Compound & Space group & Case & Functional & Work function [eV] \\
\hline
(211) Zr$_{4}$GaP surface & P4/mcc & - & r²SCAN+rVV10 & 4.0 \\
(010) Dy$_{2}$Ni$_{3}$Si$_{5}$ surface & Ibam & non-spin-polarized & r²SCAN & 4.3 \\
(0001) RbSc$_{3}$Te$_{4}$ surface & P6$_{3}$/mmc & - & r²SCAN & 1.9 \\
(110) Zr$_{2}$RuOs surface & Fm-3m & - & r²SCAN & 4.2 \\
(11-21) LiTi$_{2}$Ir$_{3}$ surface & P-3m1 & - & r²SCAN & 3.9 \\
(210) cubic perovskite SrFeO$_{3}$ surface & Pm-3m & - & r²SCAN & 4.2 \\
(102) ZrCu$_{6}$Si$_{2}$ surface & P4/mmm & - & r²SCAN & 4.3 \\
(10-10) Zr$_{6}$RhTe$_{2}$ surface & P-62m & - & r²SCAN & 3.7 \\
(001) Pd$_{7}$In$_{5}$ surface & C2/m & - & r²SCAN & 4.5 \\
(103) CuHgTe$_{2}$ surface & I-42d & - & r²SCAN+rVV10 & 5.2 \\
(010) YGa surface & Cmcm & - & r²SCAN+rVV10 & 3.0 \\
(02-21) Ce$_{2}$NiRh$_{3}$ surface & R-3m & - & r²SCAN & 3.1 \\
(01-11) FePd$_{2}$ surface & P-3m1 & - & r²SCAN & 4.8 \\
(20-21) YRu$_{3}$Si$_{2}$ surface & P6/mmm & - & GGA-PBEsol & 4.5 \\
(013) Co$_{2}$Ge surface & Pnma & - & RPBE & 4.6 \\
(001) KRhCd$_{3}$ surface & Imma & - & r²SCAN & 3.3 \\
(112) LaNiAsH surface & P4/nmm & non-spin-polarized & r²SCAN & 3.2 \\
CaAg2Ga & Pnma & (111) surface & r²SCAN & 3.6 \\
(0001) Ta$_{3}$SiS$_{6}$ surface & P6$_{3}$/mcm & - & r²SCAN+rVV10 & 5.2 \\
(112) Ca$_{5}$Sn$_{2}$ surface & Cccm & - & r²SCAN & 3.1 \\
ScMgNi & Cmcm & (010) surface, no spin & r²SCAN & 3.5 \\
CaHgCd2 & Cmcm & (010) surface & r²SCAN & 3.8 \\
(221) Y$_{3}$Tl surface & Pm-3m & - & r²SCAN & 3.0 \\
(10-12) Ti$_{10}$Ga$_{3}$Sb$_{3}$ surface & P-62m & - & r²SCAN & 4.2 \\